{"compound": "m-hafnium oxide", "system": "W-La pair (W_Hf–La_Hf), lowest-energy structure taken separately for each charge", "method": "DFT (r2SCAN)", "remark": "the supercell may bias an open shell's anisotropy; not checked against measurements", "P_min (q = 0), lowest principal value of the elastic dipole tensor Pij (P > 0 for expansion) [eV]": 6.9, "median of the three elastic dipole tensor eigenvalues for the defect with charge 0 (positive when the crystal tends to expand) [eV]": 13.9, "largest principal value of the elastic dipole tensor in charge state 0 (positive for lattice expansion) [eV]": 16.6}
{"compound": "GaAs (gallium arsenide)", "system": "H-Si pair (Hᵢ–Si_Ga), lowest-energy structure taken separately for each charge", "method": "DFT (r2SCAN)", "remark": "the pair may not be bound", "minimum eigenvalue of the elastic dipole tensor P(q = +2), electron chemical potential at the VBM (positive for a defect that expands the host) [eV]": 4.3, "intermediate principal value of the elastic dipole tensor (positive = expansive) for charge state +2, Fermi level at the VBM [eV]": 4.4, "most positive principal value of the elastic dipole tensor for charge state +2, Fermi level pinned at the VBM (positive for an expansive defect) [eV]": 8.5}
{"compound": "MgO", "space_group": "Fm-3m", "system": "Ga on Mg's site next to a vacancy of O, in its lowest form at each charge", "method": "DD-r²SCAN", "remark": "the supercell may bias an open shell's anisotropy; not checked against measurements", "P_min (q = 0), lowest principal value of the elastic dipole tensor Pij (P > 0 for expansion) [eV]": 5.1, "median of the three elastic dipole tensor eigenvalues for the defect with charge 0 (positive when the crystal tends to expand) [eV]": 8.2, "largest principal value of the elastic dipole tensor in charge state 0 (positive for lattice expansion) [eV]": 8.2}
{"compound": "β-Ga2O3", "space_group": "C2/m", "system": "C on O's site next to S on O's site, in its lowest form at each charge", "method": "DD-r²SCAN", "remark": "not checked against measurements", "P_min (q = 0), lowest principal value of the elastic dipole tensor Pij (P > 0 for expansion) [eV]": 9.0, "median of the three elastic dipole tensor eigenvalues for the defect with charge 0 (positive when the crystal tends to expand) [eV]": 21.3, "largest principal value of the elastic dipole tensor in charge state 0 (positive for lattice expansion) [eV]": 25.6}
{"compound": "cubic indium oxide", "system": "Zn-F pair (Zn_In–F_O), lowest-energy structure taken separately for each charge", "method": "hybrid DFT (HSE06)", "remark": "the supercell may bias an open shell's anisotropy; not checked against measurements", "minimum eigenvalue of the elastic dipole tensor P(q = +1), electron chemical potential at the VBM (positive for a defect that expands the host) [eV]": -7.0, "intermediate principal value of the elastic dipole tensor (positive = expansive) for charge state +1, Fermi level at the VBM [eV]": -0.8, "most positive principal value of the elastic dipole tensor for charge state +1, Fermi level pinned at the VBM (positive for an expansive defect) [eV]": 0.5}
{"compound": "alpha-alumina", "space_group": "R-3c, rhombohedral", "system": "Si-Cl pair (Si_Al–Cl_O), lowest-energy structure taken separately for each charge", "method": "hybrid DFT (HSE06)", "remark": "not checked against measurements", "P_min (q = 0), lowest principal value of the elastic dipole tensor Pij (P > 0 for expansion) [eV]": 22.5, "median of the three elastic dipole tensor eigenvalues for the defect with charge 0 (positive when the crystal tends to expand) [eV]": 30.1, "largest principal value of the elastic dipole tensor in charge state 0 (positive for lattice expansion) [eV]": 39.4}
{"compound": "4H-silicon carbide", "space_group": "P6₃mc, hexagonal", "system": "F-Be pair (Fᵢ–Be_Si), lowest-energy structure taken separately for each charge", "method": "DFT (r2SCAN)", "remark": "not checked against measurements", "minimum eigenvalue of the elastic dipole tensor P(q = -1), electron chemical potential at the VBM (positive for a defect that expands the host) [eV]": 0.9, "intermediate principal value of the elastic dipole tensor (positive = expansive) for charge state -1, Fermi level at the VBM [eV]": 3.6, "most positive principal value of the elastic dipole tensor for charge state -1, Fermi level pinned at the VBM (positive for an expansive defect) [eV]": 30.0}
{"compound": "diamond (carbon)", "system": "substitutional Fe, lowest-energy structure taken separately for each charge", "method": "hybrid DFT (HSE06)", "minimum eigenvalue of the elastic dipole tensor P(q = +1), electron chemical potential at the VBM (positive for a defect that expands the host) [eV]": 22.0, "intermediate principal value of the elastic dipole tensor (positive = expansive) for charge state +1, Fermi level at the VBM [eV]": 22.0, "most positive principal value of the elastic dipole tensor for charge state +1, Fermi level pinned at the VBM (positive for an expansive defect) [eV]": 26.1}
{"compound": "wurtzite AlN", "space_group": "P63mc", "system": "Y on Al's site next to Zr on Al's site, in its lowest form at each charge", "method": "hybrid DFT (HSE06)", "remark": "not checked against measurements", "minimum eigenvalue of the elastic dipole tensor P(q = -1), electron chemical potential at the VBM (positive for a defect that expands the host) [eV]": 12.1, "intermediate principal value of the elastic dipole tensor (positive = expansive) for charge state -1, Fermi level at the VBM [eV]": 40.1, "most positive principal value of the elastic dipole tensor for charge state -1, Fermi level pinned at the VBM (positive for an expansive defect) [eV]": 41.6}
{"compound": "GaN (gallium nitride)", "system": "P-Cd pair (P_N–Cd_Ga), lowest-energy structure taken separately for each charge", "method": "DD-r²SCAN", "remark": "the pair may not be bound; not checked against measurements", "minimum eigenvalue of the elastic dipole tensor P(q = -1), electron chemical potential at the VBM (positive for a defect that expands the host) [eV]": 28.0, "intermediate principal value of the elastic dipole tensor (positive = expansive) for charge state -1, Fermi level at the VBM [eV]": 29.4, "most positive principal value of the elastic dipole tensor for charge state -1, Fermi level pinned at the VBM (positive for an expansive defect) [eV]": 29.4}